Task: estimate the DFT-PBE result for antifluorite Li₂Se (Fm-3m).
Answer: lowest ω_opt(Γ) (< 0 if imaginary) 272.4 1/cm, average high-frequency dielectric constant 4.348, static refractive index n(0) averaged over directions 2.085 and optical anisotropy Δn (ne − no) 0.000

Q: What does DFT-PBEsol give for CuPt-ordered As₂GaIn (+3.6% biaxial strain in the (0001) plane)?
A: The lowest ω_opt(Γ) (< 0 if imaginary) is 48.13 1/cm.

Task: estimate the MACE-MPA-0 (machine-learned potential) result for tetragonal BaCaO₆Ti₂ (P4mm).
Answer: lowest ω_opt(Γ) (< 0 if imaginary) 25.60 1/cm

Q: What does PET-OMAD-S (machine-learned potential) give for monoclinic As₃SbSeTe₅ (Cm)?
A: The lowest ω_opt(Γ) (< 0 if imaginary) is 37.51 1/cm.